Simulation summary

Within r2SCAN, a neutral Mg vacancy defect (VMg) (site 2 of 4) in Mg7CuO8 (space group P4/mmm) (64-atom supercell) is found to have a mean outward shift of the defect site's first shell of neighbours of 0.116 Å and a largest shift of a host atom of 0.163 Å.
A neutral N vacancy defect (VN) (6-fold site) in Hf3Zr3TiN8 (space group R-3m) (60-atom supercell) was studied in r2SCAN, where its mean outward shift of the defect site's first shell of neighbours equals 0.041 Å and its largest shift of a host atom equals 0.048 Å.
Within r2SCAN, a neutral Sr vacancy defect (VSr) in Li2SrSe2 (space group P-3m1) (30-atom supercell) is found to have a mean outward shift of the defect site's first shell of neighbours of 0.108 Å and a largest shift of a host atom of 0.143 Å.
Within PBEsol, a neutral As antisite on the Au site (AsAu) in CaAuAs (space group P6_3mc) (24-atom supercell) is found to have a mean outward shift of the defect site's first shell of neighbours of 0.116 Å and a largest shift of a host atom of 0.177 Å.
Within r2SCAN, a neutral P vacancy defect (VP) (next to 1 Al, 1 Ga and 2 In) in InGa2Al2P5 (space group Cm) (30-atom supercell) is found to have a mean outward shift of the defect site's first shell of neighbours of -0.178 Å and a largest shift of a host atom of 0.461 Å.
Within r2SCAN, a neutral P antisite on the As site (PAs) (site 3 of 3) in TaNb5As3P3 (space group Imm2) (48-atom supercell) is found to have a mean outward shift of the defect site's first shell of neighbours of -0.047 Å and a largest shift of a host atom of 0.048 Å.
Within r2SCAN, a neutral Y vacancy defect (VY) in YTa2N4 (space group Cmcm) (42-atom supercell) is found to have a mean outward shift of the defect site's first shell of neighbours of 0.076 Å and a largest shift of a host atom of 0.216 Å.
A neutral Sn vacancy defect (VSn) (site 4 of 4) in ordered Si0.5Sn0.5 (space group P3m1) (32-atom supercell) was studied in r2SCAN, where its mean outward shift of the defect site's first shell of neighbours equals -0.125 Å and its largest shift of a host atom equals 0.155 Å.
A neutral In vacancy defect (VIn) in La3Pd2CuIn3 (space group P31m) (27-atom supercell) was studied in r2SCAN, where its mean outward shift of the defect site's first shell of neighbours equals 0.026 Å and its largest shift of a host atom equals 0.201 Å.
A neutral Cd vacancy (site 4 of 4) in Cd4Hg2S3Se3 (space group Pmm2) (24-atom cell) was studied in r2SCAN, where its mean outward shift of the defect site's first shell of neighbours equals -0.049 Å and its largest shift of a host atom equals 0.196 Å.
A neutral Zn vacancy in TaRhCoZn (space group F-43m) (32-atom cell) was studied in r2SCAN, where its mean outward shift of the defect site's first shell of neighbours equals -0.037 Å and its largest shift of a host atom equals 0.050 Å.
Within r2SCAN, a neutral Se vacancy defect (VSe) (site 1 of 3) in Cd3ZnSe3Te (space group Pmm2) (32-atom supercell) is found to have a mean outward shift of the defect site's first shell of neighbours of -0.252 Å and a largest shift of a host atom of 0.773 Å.
Within r2SCAN, a neutral Mn vacancy in Mn3Ir (space group Pm-3m) (32-atom cell) is found to have a mean outward shift of the defect site's first shell of neighbours of -0.035 Å.
Within r2SCAN, a neutral Mg vacancy defect (VMg) in BaCaMg (space group I4mm) (27-atom supercell) is found to have a mean outward shift of the defect site's first shell of neighbours of 0.008 Å and a largest shift of a host atom of 0.139 Å.
A neutral Hg antisite on the Cd site (HgCd) (site 3 of 6) in Cd6HgSe7 (space group R3m) (42-atom supercell) was studied in r2SCAN, where its mean outward shift of the defect site's first shell of neighbours equals 0.021 Å and its largest shift of a host atom equals 0.022 Å.
A neutral Na antisite on the Cd site (NaCd) in Na2CdBr4 (space group Cmmm) (28-atom supercell) was studied in r2SCAN, where its mean outward shift of the defect site's first shell of neighbours equals 0.151 Å and its largest shift of a host atom equals 0.171 Å.
A neutral Mg vacancy defect (VMg) (next to 2 La, 10 Mg and 2 Sc) in Mg6LaSc (space group P4/mmm) (32-atom supercell) was studied in r2SCAN, where its mean outward shift of the defect site's first shell of neighbours equals -0.057 Å and its largest shift of a host atom equals 0.468 Å.
Within r2SCAN, a neutral Pt antisite on the Sc site (PtSc) in ScRhPt2 (space group P4/mmm) (32-atom supercell) is found to have a mean outward shift of the defect site's first shell of neighbours of -0.022 Å and a largest shift of a host atom of 0.038 Å.
Within r2SCAN, a neutral Zr vacancy defect (VZr) in Be17Zr2 (space group R-3m) (38-atom supercell) is found to have a mean outward shift of the defect site's first shell of neighbours of -0.006 Å and a largest shift of a host atom of 0.086 Å.
Within r2SCAN, a neutral Zn vacancy defect (VZn) (site 2 of 3) in Mg4ScZn5 (space group P4/mmm) (40-atom supercell) is found to have a mean outward shift of the defect site's first shell of neighbours of -0.077 Å and a largest shift of a host atom of 0.221 Å.
Within r2SCAN, a neutral As antisite on the Na site (AsNa) in KNa2AsS4 (space group I-42m) (32-atom supercell) is found to have a mean outward shift of the defect site's first shell of neighbours of -0.127 Å and a largest shift of a host atom of 0.368 Å.
Within r2SCAN, a neutral Ag vacancy in Ag2ZnSnS2Te2 (space group Fmm2) (32-atom cell) is found to have a mean outward shift of the defect site's first shell of neighbours of -0.146 Å and a largest shift of a host atom of 0.223 Å.
Within r2SCAN, a neutral Ta antisite on the Co site (TaCo) (site 2 of 2) in TaCo6Al (space group P-6m2) (24-atom supercell) is found to have a mean outward shift of the defect site's first shell of neighbours of 0.070 Å and a largest shift of a host atom of 0.273 Å.
A neutral N vacancy defect (VN) (next to 3 Ti and 3 Zr) in ordered Zr0.5Ti0.5N (space group P-3m1) (32-atom supercell) was studied in r2SCAN, where its mean outward shift of the defect site's first shell of neighbours equals 0.051 Å and its largest shift of a host atom equals 0.148 Å.
Within HSE06, a neutral Si vacancy defect (VSi) in SnGe2SiSe8 (space group P-4) (48-atom supercell) is found to have a mean outward shift of the defect site's first shell of neighbours of -0.473 Å and a largest shift of a host atom of 1.601 Å.
A neutral Fe vacancy defect (VFe) (next to 9 Fe and 3 Ni) in Fe2CoNi (space group Cm) (36-atom supercell) was studied in r2SCAN, where its mean outward shift of the defect site's first shell of neighbours equals -0.042 Å and its largest shift of a host atom equals 0.080 Å.
A neutral Nb vacancy defect (VNb) (site 5 of 6) in Nb10Ga3Sn3 (space group P1) (32-atom supercell) was studied in r2SCAN, where its mean outward shift of the defect site's first shell of neighbours equals -0.128 Å and its largest shift of a host atom equals 0.160 Å.
Within r2SCAN, a neutral In vacancy defect (VIn) (site 3 of 3) in ordered In0.375Ga0.625Sb (space group P3m1) (48-atom supercell) is found to have a mean outward shift of the defect site's first shell of neighbours of -0.454 Å and a largest shift of a host atom of 0.522 Å.
Within r2SCAN, a neutral Li vacancy (site 2 of 6) in Li6CuB4O10 (space group P1) (42-atom cell) is found to have a mean outward shift of the defect site's first shell of neighbours of -0.059 Å and a largest shift of a host atom of 1.169 Å.
Within r2SCAN, a neutral P vacancy in BaAg6P2 (space group P4/mmm) (36-atom cell) is found to have a mean outward shift of the defect site's first shell of neighbours of -0.036 Å and a largest shift of a host atom of 0.396 Å.
Within r2SCAN, a neutral Ba vacancy defect (VBa) in BaPdAgSb2 (space group P4/nmm) (30-atom supercell) is found to have a mean outward shift of the defect site's first shell of neighbours of -0.035 Å and a largest shift of a host atom of 0.088 Å.
Within r2SCAN, a neutral Ni vacancy in NiAg2CuO4 (space group P2/m) (32-atom cell) is found to have a mean outward shift of the defect site's first shell of neighbours of 0.208 Å and a largest shift of a host atom of 0.247 Å.